crystal	space group	case	functional	remark	mean phonon-defect scattering rate (2 THz) [ns⁻¹]	mean phonon-defect scattering rate (3 THz) [ns⁻¹]	mean phonon-defect scattering rate (4 THz) [ns⁻¹]	mean phonon-defect scattering rate (6 THz) [ns⁻¹]	mean phonon-defect scattering rate (8 THz) [ns⁻¹]	mean phonon-defect scattering rate (12 THz) [ns⁻¹]
3C-CSi	F-43m, cubic	Ni substitutional on C, N_defect = 1E+20 cm-3, zero defect charge	PBEsol (partly with r²SCAN force constants) + T-matrix and Boltzmann transport	the same calculation in r2SCAN missed its lab check; from a small supercell, whose images affect the defect strongly; the force constants are rough	24	390	310	190	170	170